Calculated properties

Formula	Symmetry	Case	Method	Remark	Maximum zone-center phonon frequency (no LO-TO splitting) [cm-1]
bismuth arsenide (BiAs)	R3m	cell parameters taken from BiSb	GGA-PBEsol	without LO-TO splitting	141
Cd3 Mn2 Te5	R-3m	-	GGA-PBEsol	not the ground state; without LO-TO splitting	166
AuGaCl4	Cmmm	-	LDA	without LO-TO splitting	294
Sc2InGaO6	P-3m1	+2% biaxial strain in the (0001) plane	GGA-PBEsol	without LO-TO splitting	628
As2S3	C2/m	on the lattice of As2Se3	PBE+D3(BJ)	without LO-TO splitting	343
Pb1 Se2 Sn1	R-3m	under biaxial strain of -3.6% in the (10-10) plane	GGA-PBE	without LO-TO splitting	145
Ca2SbTaO6	I4/m	-	PET-OMat-S (machine-learned potential)	without LO-TO splitting	763
MoSe2	-	sheet	GGA-PBE	without LO-TO splitting	344
NaCuS	P4/nmm	+3% biaxial strain in the (001) plane, other dimensions held	r²SCAN	without LO-TO splitting	253
InBi	P63mc	on the lattice of InSb	GGA-PBE	without LO-TO splitting	156
Ag1 Sn1	P-6m2	cell parameters taken from AgAl	GGA-PBEsol	without LO-TO splitting	241
C2 Ga1 Nb1	P63mc	cell parameters taken from GaVC2	PET-OMat-S (machine-learned potential)	without LO-TO splitting	841